Simulation summary

tetragonal NiAgCu₂ [I4̄m2] by HISS => V/N 12.9 Å³ per atom
hexagonal PdInSn [P6₃mc] by AM05 => ΔHf -0.31 eV atom⁻¹
cubic AuS₂ [Pa3̄] by PBEsol => DOS within ~0.4 eV of EF 0.428 states/eV per atom, elastic stiffness c11 62.34 GPa, elastic stiffness c12 100.6 GPa, elastic stiffness c44 22.45 GPa
rhombohedral ordered Cd₀.₅Zn₀.₅S [R3m], +3% shear, axes [0001] and [112̄0] by PBEsol => elastic strain energy 1.197 meV atom⁻¹, τ 0.586 GPa
Ti4C2GeAl [P-6m2] by PBEsol => elastic stiffness c33 295.8 GPa, elastic stiffness c44 125.7 GPa, νH 0.194, longitudinal sound velocity vl (polycrystalline) 8.014 km/s, transverse sound velocity vt of the polycrystalline aggregate 4.939 km/s, θD^el 684.5 K
tetragonal TiRh₂Ga [P4/mmm] by optB88-vdW (remark: doubtful: it includes the strain energy of another functional's geometry) => ΔHf -0.70 eV atom⁻¹
rhombohedral Cd₃Hg₂S₄Se [R3m] by MACE-MPA-0 (machine-learned potential) (remark: without LO-TO splitting) => ω_max(Γ) 265 cm-1
monoclinic TaNbV₃ [Cm], P = 12 GPa by r2SCAN+SOC => V/N 14.4 Å³ per atom